First-principles data

r2SCAN-D4//ωB97X-D3(BJ) predicts that the gas-phase formation of Al(C2H5)I2 and C2H6 from Al(C2H5)2I and HI by protonolysis (remark: the same calculation in ωB97M-V missed its lab check on activation energies) has a 298 K activation enthalpy for the singlet channel measured from the separated-reactant asymptote of -12.3 kJ/mol.
BEEF-vdW on rev-vdW-DF2 geometries predicts that an ordered monolayer of the amine C4H11N (R-NH2 → RNH2*, R = butyl) on bare Re(0001) surface (5.08 molecules/nm², 1 per cell) (remark: this kind of calculation missed its lab check; such changes were mostly too negative) has a ΔΦ of -3.01 eV.
optB88-vdW//rev-vdW-DF2 predicts that atomic H coadsorbed with 10.3 preadsorbed B atoms per nm² on Rh(211) (surface cell area 1.07 nm²) (remark: the same calculation in rev-vdW-DF2 missed its lab check on clean surfaces) has an E_form (ref. H2(g)) of -0.65 eV and a ΔE_ads relative to the clean surface (positive = weaker adsorption) of -0.13 eV.
HSE06 predicts that a Cl dopant on an O site complexed with a C dopant on an O site in alpha-alumina [R-3c, no. 167] (lowest-energy structure taken separately for each charge) (remark: not checked against measurements) has a trap level Et − Ev (+/0) of 3.55 eV, a shift per unit pressure of the (+1/0) defect level measured from the valence band edge, ET − EV of 8 meV/GPa and a pressure coefficient of EC − ε(+1/0) of 43 meV/GPa.
r2SCAN predicts that interstitial O in amorphous In-Ga-Zn oxide (In:Ga:Zn = 2:1:3) (at a site where it rests at charge 0 as a peroxide ion, with O bonded to Zn at 1.95 Å, Zn at 2.13 Å, In at 2.24 Å, and O bonded to Zn at 2.02 Å, Ga at 2.16 Å, Zn at 2.47 Å, Fermi level at the conduction band minimum, against ½O2) (remark: a learned potential made the glass; not checked against measurements, and a related check on crystals missed; one site in one model) has a defect formation energy, q = -2 of -0.65 eV.
optB88-vdW//rev-vdW-DF2 gives the reaction CH3* → CH2* + H* on Si-terminated PtSi(011) (axes b < a < c) precovered with 15.8 Si per nm² (1.58 nm² cell) (remark: the same calculation in rev-vdW-DF2 missed its lab check on clean surfaces' barriers; the surface itself rearranges; the layer rearranges into a lower form than its reference; the barrier may be too high, as the path starts above the reactants' lowest state; the search may have missed a lower arrangement of the layer) an activation energy from the adsorbed reactant of 2.36 eV.
r2SCAN gives an Ar interstitial defect in wurtzite indium nitride a QTAIM charge of the Ar atom with the defect in the 0 charge state of -0.10 e.
DD-RSH-CAM predicts that a Cl interstitial defect in α-tellurium dioxide [P41212, no. 92] (remark: this charge state isn't settled) has a dNN(Cl–O) at q = +3 of 1.62 angstrom.
optB86b-vdW on r2SCAN geometries predicts that Ge on Si's site in Mo3Si [Pm-3n] (remark: not checked against measurements) has a solution energy of Ge relative to bulk Ge and bulk Si of 0.61 eV.
r2SCAN on HSE06 geometries predicts that a vanadium dopant on a Ti site in antiferrodistortive strontium titanate (-1 charge state, S = 1, near-C1 symmetry) (remark: some of the distortion may be the host's own) has a total oxygen spin population of 0.08 electrons, a total strontium spin population of 0.01 electrons, a total titanium spin population of 0.33 electrons and a total vanadium spin population of 1.58 electrons.
LAK on r2SCAN geometries gives rutile GeO2 (P42/mnm) with W at 6.25% of the Ge positions and a dopant density of 2.2 × 10²¹ /cm³ (supercell with periodic neutral dopants, lattice constants from r2SCAN for the undoped host, mmm site, no spin-orbit) (remark: not checked against measurements; another form is close in energy, and other methods may prefer it) a mean energy of the majority-spin W d level in the conduction band above the valence band edge of 3.96 eV, an E_min(W d, majority spin, CB) − E_VBM of 3.91 eV, a top of the spin-majority W d-derived band in the CB, measured from the VBM of 4.00 eV, an electron filling of the spin-majority W d-derived level in the conduction band of 0.0 % and a W site-projected fraction of the majority-channel W d-like CB states of 78 %.
optB86b-vdW on r2SCAN geometries predicts that vacancy-mediated migration of Co in orthorhombic rhodium silicide [Pnma, no. 62] (substitutional on the Si site, paired with a Si vacancy, b < a < c setting) (remark: not checked against measurements; activation energies built on it missed their lab check) has an Em along [010] of 0.55 eV, an upper limit on the migration energy for diffusion in all three dimensions of 1.64 eV and a highest saddle-point energy for solute jumps, relative to the most stable solute–vacancy pair of 0.26 eV.
PBEsol on rescaled r2SCAN geometries predicts that an additional O atom in a-Zr41Si11N48 (in one simulation cell, at the highest saddle point of the most favorable long-range diffusion path, 2.01, 2.04 and 2.14 Å from neighboring Zr atoms, excluding zero-point energy) (remark: not checked against measurements; for H in metallic glasses such barriers are mostly above the measured ones; a learned potential made the glass) has an activation energy of permeability (per atom, from triplet-state O2 gas) of -2.21 eV.
r2SCAN predicts that cubic cadmium selenide [F-43m, no. 216] (pure shear stress on the (111) plane in the [1-10] direction) has a strain normal to the shear plane at 38.5% shear strain of -3.4 %.
r2SCAN gives a vacancy of O next to interstitial H in wurtzite BeO [P63mc] (charge +1, C3v symmetry, local vibrational mode: the highest of 2, 2-fold degenerate) (remark: the H fills the vacancy; may lie within the host's longitudinal optical band) a vibrational frequency in the harmonic approximation of 1154 cm-1.
transition-state theory on r2SCAN+rVV10 gives one HF molecule in standard-density a-SiO2 network prepared by the bond-switch technique (at one cell's bottleneck, in a ring of 7 Si and 7 O atoms, centred 2.38 Å from the nearest atom of the undisturbed glass, closest contact H to O 1.57 Å) (remark: not checked against measurements; the glass is a bond-switching model; uncertain by an order of magnitude or more; a real film may be far more permeable) a log₁₀ gas permeability in mol·m/(m²·s·Pa), that cell, dilute limit, 200 °C of -13.8, a log₁₀ gas permeability in mol·m/(m²·s·Pa), that cell, dilute limit, 400 °C of -14.2 and a log₁₀ gas permeability in mol·m/(m²·s·Pa), that cell, dilute limit, 900 °C of -14.4.
rev-vdW-DF2 predicts that ligand elimination from Al(CH3CH(CH2)CH3)3* to Al(CH3CH(CH2)CH3)2* + CH3CH(CH2)CH3* on the N(CH3)2-covered (3.4 per nm²) Al/Sc-terminated (111) face of Al3Sc (surface cell area 2.03 nm²) (remark: this method missed its lab check on clean surfaces' barriers; the layer rearranges into a higher form than its reference, and a lower one may exist; the barrier may be far too high, as the top wasn't joined to the reactant; getting through the layer probably has a higher barrier; no saddle, as the path falls straight to the products) has a maximum energy along the proposed reaction path, relative to the adsorbed reactant of 0.47 eV and an energy of the highest point on the proposed path relative to the gas-phase reactant of 0.01 eV.
r2SCAN+rVV10//rev-vdW-DF2 gives the reaction cyclo[C(CHCH3)CHCHCHCH]* → cyclo[C(CHCH2)CHCHCHCH]* + H* on Al-terminated NiAl(100) (remark: not checked against measurements) an energy change of the surface reaction, each species adsorbed on its own of -0.42 eV.
HSE06 gives a Ga dangling bond (backed by three N) near the interface of SiO2 on the polar faces of Al0.25Ga0.75N (0.6 Å into the Al0.25Ga0.75N from interface 1, the metal face, (0001), of Al0.25Ga0.75N against SiO2, total charge 0, reaction: Ga-F + H2O → Ga-OH + HF) (remark: one path at one site in one model; more than one step, with one saddle converged; not checked against measurements) a forward barrier height of 1.21 eV.
HSE06 gives a Ti dopant on a Hf site complexed with a C dopant on an O site in m-hafnium oxide (charge -1, spin 1/2, on the O site with 4 Hf at a mean 2.20 Å, about C1 symmetry, nucleus: Ti with 6 O at 1.93 to 2.36 Å and 1 C at 1.98 Å, part of the defect, 1.98 Å from the atom with the most spin) (remark: transition-metal guests' couplings missed their lab check; this charge is never the stable one; the orbital term is left out, and may be large) an A_dip(⁴⁷Ti) (A∥ = A_iso + 2A_dip) of -0.63 MHz.
harmonic transition-state theory on optB88-vdW//rev-vdW-DF2 predicts that the reaction CHCHCCH(O)CH2CH2CC* + O* → CCHCCH(O)CH2CH2CC* + OH* on Ir(100) (remark: the same calculation in rev-vdW-DF2 missed its lab check on barriers) has a base-10 logarithm of the per-site forward rate constant in s⁻¹ at 200 °C and unit coverages of 4.6, a base-10 logarithm of the per-site forward rate constant in s⁻¹ at 300 °C and unit coverages of 6.1, a base-10 logarithm of the per-site forward rate constant in s⁻¹ at 400 °C and unit coverages of 7.2 and a base-10 logarithm of the per-site reverse rate constant in s⁻¹ at 300 °C and unit coverages of 9.0.
LAK ΔSCF on r2SCAN geometries predicts that an N atom (bonded to 1 Si at 1.72 Å and 5 Ti at 2.16 to 2.66 Å; 3.0 Å from the defect's centre; 0.5 Å outside the electrode's outer plane) at an N vacancy (in the electrode's outer plane) in a stack of a-SiO2 between two TiN(001) contacts (1.7 extra O/nm²) (remark: atoms' shifts narrowly missed their lab check; one small model of the interface) has a ΔBE (N 1s, same atom, with defect minus without) of 0.22 eV.
r2SCAN predicts that a Zn atom (bonded to 4 O; 3.83 Å from the defect) at interstitial H (charge -1; as a hydroxyl; nearest metals Zn at 2.4 Å, Zn at 2.5 Å, Zn at 2.5 Å, Zn at 2.5 Å and In at 3.1 Å) in a-InZnO (In:Zn = 1:2) (remark: such values missed their lab check; a learned potential made the glass; it may ionize in a larger cell; metals trap two of the electrons, and in HSE06 such forms are almost never as stable as charge +1; includes a lasting rearrangement of the glass; the sign means little, as η is near 1) has a ⁶⁷Zn quadrupole coupling constant (C_Q) of 41.7 MHz and a quadrupolar asymmetry of 0.95.
B3LYP-D4/C-PCM predicts that the second transition state in the aqueous cleavage of the Si-Si bond of SiH2(SiH3)-SiH3 (a cluster model of silicon) by OH⁻ (1 further explicit water, etchant at 1 mol/L, associative path; at this point: Si-Si breaks) has an interatomic distance r(Si-Si) for the bond to the departing group of 2.889 angstrom and a magnitude of the unstable-mode frequency of 159 cm-1.